DFT results

Task: estimate the LDA result for rock-salt MgO with 1 Be for Mg in 16 formula units ((001) film at -1% biaxial strain, space group Cm, pseudocubic axes a ≤ b) (remark: not checked against measurements; includes local shifts around the defects).
Answer: mean polar off-centring of magnesium along the a axis 0.013 Å, average polar shift of Mg in the b direction 0.013 Å, mean polar displacement Δ_Mg along c 0.017 Å and ionic contribution to the polarization based on formal charges 9.8 μC/cm²

Task: estimate the GGA-PBEsol result for NaCl-type MgO with 4 Be substituted for Mg per 16 formula units (single SQS, (111) film under +2% biaxial strain, space group P1, pseudocubic axes a ≤ b ≤ c) (remark: not checked against measurements; for one orientation of the dopants; includes local shifts around the defects).
Answer: mean polar off-centring of magnesium along the a axis 0.051 Å, average polar shift of Mg in the b direction 0.058 Å, mean polar displacement Δ_Mg along c 0.077 Å and ionic contribution to the polarization based on formal charges 53.3 μC/cm²

Q: What does GGA-PBEsol give for a rocksalt-structured MgO/BeO superlattice with (111) interfaces (4 and 2 cation planes in turn, stress-free, space group Cm, pseudocubic axes a ≤ b ≤ c) (remark: not checked against measurements; the rock-salt cell is partly reconstructed; functionals give different space groups)?
A: The mean polar off-centring of magnesium along the a axis is 0.038 Å, the average polar shift of Mg in the b direction is 0.129 Å, the mean polar displacement Δ_Mg along c is 0.003 Å and the ionic contribution to the polarization based on formal charges is 43.5 μC/cm².

Q: What does r2SCAN+rVV10 give for a (111) superlattice of rock-salt MgO and BeO (2 and 1 cation planes in turn, stress-free, space group Pc, pseudocubic axes a ≤ b ≤ c) (remark: not checked against measurements; the rock-salt cell is probably only metastable; the rock-salt cell is far from its ideal form; functionals give different space groups)?
A: The mean polar off-centring of magnesium along the a axis is 0.117 Å, the average polar shift of Mg in the b direction is 0.117 Å, the mean polar displacement Δ_Mg along c is 0.093 Å and the ionic contribution to the polarization based on formal charges is 45.9 μC/cm².

Q: What does GGA-PBEsol give for NaCl-type MgO with 2 Be substituted for Mg per 16 formula units (one quasi-random cell, (001) film clamped to the lattice of TiN, space group P1, pseudocubic axes a ≤ b) (remark: not checked against measurements; includes local shifts around the defects)?
A: The mean polar off-centring of magnesium along the a axis is 0.028 Å, the average polar shift of Mg in the b direction is 0.013 Å, the mean polar displacement Δ_Mg along c is 0.026 Å and the ionic contribution to the polarization based on formal charges is 19.3 μC/cm².

Task: estimate the GGA-PBEsol result for NaCl-type MgO with 4 Ba substituted for Mg per 16 formula units (P1, one SQS, σ_ij = 0, pseudocubic frame with a ≤ b ≤ c) (remark: not checked against measurements; the rock-salt cell is probably only metastable; the rock-salt cell is partly reconstructed; includes local shifts around the defects).
Answer: mean polar off-centring of magnesium along the a axis 0.015 Å, average polar shift of Mg in the b direction 0.173 Å, mean polar displacement Δ_Mg along c 0.132 Å and ionic contribution to the polarization based on formal charges 25.6 μC/cm²

Q: What does LDA give for NaCl-type MgO with 5 Be substituted for Mg per 16 formula units (P1, one SQS, σ_ij = 0, pseudocubic frame with a ≤ b ≤ c) (remark: not checked against measurements; includes local shifts around the defects)?
A: The mean polar off-centring of magnesium along the a axis is 0.025 Å, the average polar shift of Mg in the b direction is 0.010 Å, the mean polar displacement Δ_Mg along c is 0.141 Å and the ionic contribution to the polarization based on formal charges is 57.5 μC/cm².